Mg2SnSiSb4 in I-4, No. 82 by rev-vdW-DF2 -> harmonic mean of the directional hole effective masses 0.128 mₑ
ZrPtGe in F-43m, No. 216 by DFT (PBE) -> harmonic mean of the directional hole effective masses 0.378 mₑ
ScGe2SbTe5 in P3m1, No. 156, under biaxial strain of +0.75% in the (0001) plane by DFT-LDA -> harmonic mean of the directional hole effective masses 0.140 mₑ
SrGa2Se4 in Cccm, No. 66, (010) in-plane biaxial strain of +2.4%, no out-of-plane cell relaxation by r2SCAN meta-GGA -> harmonic mean of the directional hole effective masses 0.723 mₑ, ΔE vs. the undeformed cell 8.600 meV per atom, avg. in-plane stress (+ = tension) 2.058 GPa